DFT results

rutile GeO2 [P42/mnm], +2% uniaxial strain along [110]; PBEsol; energy relative to the unstrained structure: 4.245 meV/atom; stress along the uniaxial loading direction (positive for tension): 7.553 GPa
MoW$_3$O$_{12}$ [P1, no. 1]; PBEsol (remark: doubtful); average electron effective mass: 0.55 mₑ
Sn$_5$SSe$_2$Te$_2$ [R-3m, no. 166]; r2SCAN; density ρ: 6.044 g/cc; average nearest-neighbor distance ⟨d$_{NN}$⟩: 3.035 angstrom; lattice constant a: 4.330 angstrom; lattice constant c: 52.73 angstrom; mean distance between the tin site and the 6 closest atoms: 3.058 angstrom
TiMo3N4 [P-3m1]; r2SCAN; density ρ: 8.223 g/cc; average nearest-neighbor distance ⟨d$_{NN}$⟩: 2.153 angstrom; lattice constant a: 2.850 angstrom; lattice constant c: 11.25 angstrom; mean distance between the titanium site and the 6 closest atoms: 2.158 angstrom
Sr$_2$CaO$_3$ [P-3m1, no. 164]; DD-RSH-CAM; theoretical minimum direct band gap: 6.533 eV
SeTe$_2$ [P1, no. 1], under biaxial strain of -0.5% in the (001) plane; rVV10 (remark: without LO-TO splitting); maximum zone-center phonon frequency (no LO-TO splitting): 156 cm-1
Mg$_5$Y [Cmmm, no. 65], [001]–[100] shear strain: +3.6%; MEAM (force field) (remark: without LO-TO splitting); maximum zone-center phonon frequency (no LO-TO splitting): 231 cm-1
K$_2$MgH$_3$F [Immm, no. 71]; PBEsol; cell volume per atom: 15 A^3/atom